First-principles data

CoCuP (F-43m), on the lattice of CoCuAs | DFT (PBEsol) | net moment: 0.00 μB/atom
Pd4MnNi4 (I4/mmm) | hybrid DFT (HSE06) | net moment: 0.95 μB/atom
Ti2CrRu intermetallic (Fm-3m) | DFT (PBEsol) | net moment: 0.35 μB/atom
GdAgOSe (P4/nmm), +4.5% biaxial strain in the (001) plane | mBEEF | net moment: 1.75 μB/atom
lithium hexafluoromolybdate(IV) (P312), (0001) biaxial strain, ε = -1.5% | rSCAN | net moment: 0.22 μB/atom
CrCu2 intermetallic (I4/mmm) | WC | net moment: 0.00 μB/atom
hexagonal close-packed nickel | DFT (PBEsol) | net moment: 0.67 μB/atom; vs measured: Ni (fcc, Fm-3m): saturation moment per atom = 0.6 μB
Pd2Ni (Pnma), spins ferromagnetic | DFT (r2SCAN) (remark: doubtful) | net moment: 0.50 μB/atom
copper cobalt iodide Cu2CoI4 (Fmm2) | DFT (r2SCAN) | net moment: 0.00 μB/atom
cadmium lanthanum manganese oxide CdLa2MnO6 (R-3), lattice parameters set to MgLa2MnO6 values | hybrid DFT (HSE06) | net moment: 0.30 μB/atom
Ti5Co4Ag intermetallic (P4/mmm), uniaxial [110] strain of +1.5%, laterally clamped | DFT (PBEsol) (remark: doubtful) | net moment: 0.27 μB/atom
Co4Ni3Pt intermetallic (P2/m) | DFT (PBEsol) | net moment: 1.12 μB/atom
HfMn3Ga8 intermetallic (P3m1) | WC | net moment: 0.86 μB/atom
calcium iridium gallium oxide Ca2IrGaO6 (C2/m), (010) biaxial strain, ε = +1.5% | DFT (PBEsol) | net moment: 0.17 μB/atom
zirconium manganese gallium carbide ZrMnGaC (P-6m2), lattice parameters set to TiMnGaC values | DFT (r2SCAN) | net moment: 0.37 μB/atom
manganese iron silicide MnFe3Si4 (R3), (0001) biaxial strain, ε = +1.6% | DFT (PBEsol) (remark: doubtful: the smearing may have much effect on the result) | net moment: 0.12 μB/atom
iron tantalum telluride FeTaTe3 (P21/m), ferromagnetically ordered | HSE06+D3(BJ) | net moment: 0.49 μB/atom
Pb2FeTaO6 (P4/mmm), -1.2% biaxial strain in the (110) plane | OFR2 (remark: not the ground state) | net moment: 0.42 μB/atom
Cr2Al intermetallic (P-3m1), moments aligned in the same direction | WC | net moment: 0.00 μB/atom
dysprosium zinc silicide DyZnSi (P-6m2) | DFT (r2SCAN) | net moment: 1.69 μB/atom
MgMnW2O8 (P2), spins up-up-down | DFT (r2SCAN) | net moment: 0.14 μB/atom
CrVO4-type PVO4 (Cmcm), AFM ↑↑↓↓ | DFT (LDA) | net moment: 0.00 μB/atom
uranium bismuth nitride U2BiN2 (I4/mmm), +2.4% biaxial strain in (001), no Poisson relaxation | hybrid DFT (HSE06) | net moment: 0.71 μB/atom
CoSeS (Pmn21), ferromagnetically ordered | DFT (r2SCAN) | net moment: 0.33 μB/atom
NpSbTe (P4/nmm) | DFT (LDA) | net moment: 1.22 μB/atom
ZrMnO4 (P21/c) | DFT (r2SCAN) | net moment: 0.00 μB/atom
RbMnSb (P4/nmm) | DD-r2SCANH | net moment: 0.00 μB/atom
Mn3CoIn4 intermetallic (P4/mmm) | SOGGA | net moment: 1.03 μB/atom
barium manganese fluoride BaMn2F6 (P-31m), ↑↑↓ | B3PW91 | net moment: 0.37 μB/atom
Pt6Mn5Cu intermetallic (C2/m) | DFT (PBEsol) (remark: not the ground state) | net moment: 1.69 μB/atom
chromium ruthenium phosphide CrRuP (Pnma), (001) biaxial strain, ε = +1.6% | HLE16 | net moment: 0.00 μB/atom
monoclinic sodium nickel oxide, (001) biaxial strain, ε = +1.5% | DFT (LDA) | net moment: 0.25 μB/atom